First-principles data

| Compound | Space group | Functional | Highest Gamma-point phonon wavenumber of the calculated cell [cm^-1] | ΔH_mix relative to SrScIn (P4/nmm) and SrScGa (P4/nmm) [meV/atom] | Electronic DOS in a window of about ±0.4 eV centered on the Fermi energy [states/eV per atom] |
|---|---|---|---|---|---|
| Sr4Sc4InGa3 | I4mm | r2SCAN meta-GGA | 246.1 | 5.518 | 0.527 |